DFT results

* monoclinic KHI2 [C2/c, monoclinic]: r²SCAN+rVV10 (remark: without LO-TO splitting) highest-frequency Γ mode without LO–TO splitting 886 cm^-1
* orthorhombic SiTe2 [Ibam, orthorhombic], (001) in-plane biaxial strain of -1.5%: SCAN theoretical smallest direct gap 0.476 eV
* rhombohedral MgSiO3 [R32, rhombohedral]: DFT-LDA theoretical band-gap energy 5.45 eV [lab value: MgSiO3 (enstatite, Pbca): band gap 8.8 eV (300 K, normal-incidence specular reflectance)]
* Au2SbAsS4 [P1], -3% biaxial strain in the (010) plane, other dimensions held: HSE06 hybrid DFT theoretical band-gap energy 1.62 eV
* tetragonal Cs2TeICl5 [I4mm, tetragonal]: r2SCAN meta-GGA crystal density 3.619 g/cm³, mean nearest-neighbour distance 2.875 angstrom, lattice parameter a 7.785 angstrom, unit-cell parameter c 10.56 angstrom, mean shortest distance from I to any other atom 2.916 angstrom, mean shortest distance from Cl to any other atom 2.560 angstrom
* rhombohedral SrSnS2 [R-3m, rhombohedral]: GGA-PBEsol reciprocal of the direction-averaged inverse hole effective mass 0.331 m₀, Hill-averaged shear modulus GH 30.96 GPa, Young's modulus E in the Hill approximation 78.68 GPa, elastic stiffness coefficient c11 93.71 GPa, elastic stiffness coefficient c12 30.17 GPa
* hexagonal CsBC [P-6m2, hexagonal]: r2SCAN meta-GGA (remark: without LO-TO splitting) highest-frequency Γ mode without LO–TO splitting 748 cm^-1
* monoclinic Sn2Sb2Te2Se3 [Cm, monoclinic]: PBEsol+D3(BJ) volume per atom 27.5 A^3/atom
* rhombohedral InAlPAs [R3m, rhombohedral]: r2SCAN meta-GGA formation enthalpy -0.51 eV/atom
* cubic MgPd2 [Fd-3m, cubic]: r²SCAN+SOC formation enthalpy -0.40 eV/atom
* hexagonal ZrNb2AlC2 [P6_3/mmc, hexagonal]: r2SCAN meta-GGA volume per atom 14.1 A^3/atom
* Ca2HfTaN4 [P2/m]: r²SCAN+rVV10 volume per atom 12.4 A^3/atom
* orthorhombic LaScPt2 [Amm2, orthorhombic]: r2SCAN meta-GGA volume per atom 22.0 A^3/atom
* hexagonal Mg3Rh2PdIn3 [P-62m, hexagonal]: PET-OMat-S (machine-learned potential) (remark: without LO-TO splitting) highest-frequency Γ mode without LO–TO splitting 285 cm^-1
* Mo2RhNi [P4/mmm]: PET-OMat-S (machine-learned potential) elastic stiffness coefficient c44 156.5 GPa, VRH Poisson's ratio 0.309, longitudinal sound velocity vl (polycrystalline) 6.065 km s⁻¹, transverse sound velocity vt of the polycrystalline aggregate 3.188 km s⁻¹, θD from the mean sound velocity 440.9 K
* trigonal HfTa3C2As2 [P3m1, trigonal]: MACE-MPA-0 (machine-learned potential) Hill-averaged shear modulus GH 105.0 GPa, Young's modulus E in the Hill approximation 272.5 GPa, elastic stiffness coefficient c11 346.1 GPa, elastic stiffness coefficient c12 146.1 GPa, elastic stiffness coefficient c13 174.2 GPa, elastic stiffness coefficient c33 338.3 GPa
* tetragonal Ca3SbIBr2 [P4/mmm, tetragonal]: r²SCAN+D3(BJ)+SOC theoretical band-gap energy 1.55 eV
* tetragonal ZrVRu2 [P4/mmm, tetragonal]: MACE-MPA-0 (machine-learned potential) lowest zone-centre optic mode frequency (negative when imaginary) -52.40 cm^-1
* hexagonal CaAuSi [P-6m2, hexagonal], constrained to the SrAuSi lattice: r2SCAN meta-GGA electronic density of states near the Fermi level (within about 0.2 eV) 0.423 states/eV per atom, Fermi-surface average of vF 7.139 10⁵ m/s, free-carrier plasma energy averaged over all directions 5.239 eV, intraband plasma energy for polarisation parallel to the basal plane 6.037 eV, bare c-axis plasma frequency ωp,c 3.072 eV, mean ρ0 × λ over crystal directions 15.12 10⁻¹⁶ Ω m²
* tetragonal Cd4S2SeTe [P-4m2, tetragonal]: GGA-PBEsol Hill-averaged shear modulus GH 15.60 GPa, Young's modulus E in the Hill approximation 42.61 GPa, elastic stiffness coefficient c11 81.02 GPa, elastic stiffness coefficient c12 32.76 GPa, elastic stiffness coefficient c13 46.54 GPa
* trigonal Al3NP2 [P3m1, trigonal]: PET-MAD-S 1.6+D3(BJ) (machine-learned potential) Hill-averaged shear modulus GH 56.33 GPa, Young's modulus E in the Hill approximation 142.3 GPa, elastic stiffness coefficient c11 163.4 GPa, elastic stiffness coefficient c12 53.58 GPa, elastic stiffness coefficient c13 59.27 GPa, elastic stiffness coefficient c33 249.2 GPa
* LiLuTe2 [P3m1]: DFT-LDA theoretical band-gap energy 1.12 eV
* tetragonal VMnGa [I4mm, tetragonal]: PET-OMat-S (machine-learned potential) volume per atom 12.9 A^3/atom
* rhombohedral GaTe [R-3m, rhombohedral]: DFT-LDA lowest zone-centre optic mode frequency (negative when imaginary) 46.03 cm^-1
* triclinic CaBr2Cl2 [P-1, triclinic]: r2SCAN meta-GGA volume per atom 29.7 A^3/atom
* tetragonal CdZn2WAs4 [I-42m, tetragonal]: rev-vdW-DF2 volume per atom 24.8 A^3/atom
* tetragonal Mg2Zr2Zn [I4/mmm, tetragonal]: DFT-LDA volume per atom 19.5 A^3/atom
* monoclinic Cu2ZnSnSe3S [Cm, monoclinic]: HSE06 hybrid DFT formation enthalpy -0.54 eV/atom
* cubic IrPdZnGa [F-43m, cubic]: MACE-MPA-0 (machine-learned potential) (remark: without LO-TO splitting) highest-frequency Γ mode without LO–TO splitting 174 cm^-1
* tetragonal CaRu2GeAs [I4mm, tetragonal], (100) in-plane biaxial strain of +0.5%: PET-OMat-S (machine-learned potential) strain-induced change in total energy 0.540 meV/atom, average in-plane stress (tensile positive) 0.928 GPa
* tetragonal Ti4RhCu3 [P4mm, tetragonal]: revTPSS formation enthalpy -0.25 eV/atom
* orthorhombic Ga2Al2N3P [Cmm2, orthorhombic]: MS0 volume per atom 12.9 A^3/atom